compound; space group; system; measured; theory; compression modulus [GPa]
Hf3Cr2Al3; P63/mcm; -; -; MACE-MPA-0 (machine-learned potential); 122
ordered ZnSe0.5Te0.5; P2, no. 3; -; -; MACE-MPA-0 (machine-learned potential); 58
Mn; Im-3m; -; Mn (I-43m): bulk modulus = 123.56 GPa (298 K); GGA-PBEsol; 243
Si5Ge7; P3, no. 143; -; -; LDA; 84
TaV2Si3C6; P3m1, no. 156; -; -; PET-MAD-S 1.6 (machine-learned potential); 210
SnGe; P3m1; -; -; WC; 51
K4SnTe4; P-43m, no. 215; -; -; GGA-PBE; 13
YSc2AlN4; P1; P1 order with 58% unlike pairs; -; PET-OMAD-S (machine-learned potential); 173
TaMo3N4; P-3m1; -; -; PET-OMat-S (machine-learned potential); 349
CoAg3; Pmmm, no. 47; -; -; EAM (force field); 122
HfSn2GeO8; Cm; -; -; SevenNet-0 (machine-learned potential); 151
SrInSn; Pnma, no. 62; -; -; MACE-MPA-0 (machine-learned potential); 33
Sr2TiNbO6; P4/mmm, no. 123; -; -; MACE-MPA-0 (machine-learned potential); 173
LaCoPtSi2; I-4m2, no. 119; -; -; PET-OMat-S (machine-learned potential); 117
In6NP5; C222, no. 21; -; -; GFN1-xTB (tight binding); 67
PdPt3Ge2Si2; Pm, no. 6; -; -; SevenNet-l3i5 (machine-learned potential); 141